DFT results

OH on Se's site in free-standing monolayer 2H-WSe2 by HSE06 hybrid DFT (remark: a charge is only barely stable) => favored charge state with the Fermi energy at the gap centre 1 e, most positive thermodynamically stable charge 1 e, minimum stable defect charge q_min -1 e
interstitial W inside the layer in free-standing monolayer 2H-WS2 by dielectric-dependent range-separated hybrid r2SCAN (remark: a further charge may be stable) => favored charge state with the Fermi energy at the gap centre 0.00 e, most positive thermodynamically stable charge 1 e, minimum stable defect charge q_min -1 e